Calculated properties

At the r²SCAN level, BaAg2SnS2Se2 (space group C2, monoclinic) (-1% isotropic strain within the (001) plane) shows a lowest optical phonon at the zone centre (negative if imaginary) of 40.37 cm⁻¹.

At the HISS+SOC level, BaPbSO6 (space group P312, trigonal) (lattice fixed to that of RaPbSO6) shows a lowest optical phonon at the zone centre (negative if imaginary) of 84.82 cm⁻¹.

According to HSE, MgVO3 (space group Cmcm, orthorhombic) (under uniaxial strain of -1% in the [001] direction) has a lowest optical phonon at the zone centre (negative if imaginary) of 101.8 cm⁻¹.

According to LDA, 1T-PdSe2 (space group P-3m1) (-2% uniaxial strain along [0001]) has a lowest optical phonon at the zone centre (negative if imaginary) of 114.3 cm⁻¹.

At the GGA-PBEsol level, Ga2Al5As2Sb5 (space group R3m, rhombohedral) (under uniaxial strain of -1.2% in the [0001] direction) shows a lowest optical phonon at the zone centre (negative if imaginary) of 28.93 cm⁻¹.

According to rVV10, TaS2 (space group P-3m1) (on the lattice of TaSe2) has a lowest optical phonon at the zone centre (negative if imaginary) of 164.2 cm⁻¹.

At the LDA level, MgLa2Al (space group Fm-3m, cubic) (lattice fixed to that of MgY2Al) shows a lowest optical phonon at the zone centre (negative if imaginary) of 145.4 cm⁻¹.

According to PET-OMat-S (machine-learned potential), Pb3Ge5 (space group Amm2, orthorhombic) (+1.5% isotropic strain within the (010) plane) (remark: doubtful: it relaxed to a cell whose proportions differ from the given one's by over 8%) has a lowest optical phonon at the zone centre (negative if imaginary) of 17.51 cm⁻¹.

According to HSE, ZnS (space group P3m1, trigonal) (+2% isotropic strain within the (10-10) plane) has a lowest optical phonon at the zone centre (negative if imaginary) of 27.31 cm⁻¹.

At the r²SCAN level, Al2GeTe (space group I-42d) (+0.75% shear strain between [100] and [001]) shows a lowest optical phonon at the zone centre (negative if imaginary) of 77.83 cm⁻¹, a mean electronic relative permittivity of 10.07 and a long-wavelength refractive index (mean over directions) of 3.174.

According to WC, HfCuRhIn (space group F-43m, cubic) has a lowest optical phonon at the zone centre (negative if imaginary) of 110.2 cm⁻¹.

At the PET-OMat-S (machine-learned potential) level, L12 MnPt3 (space group Pm-3m, cubic) (-1.6% isotropic strain within the (110) plane) shows a lowest optical phonon at the zone centre (negative if imaginary) of 110.6 cm⁻¹.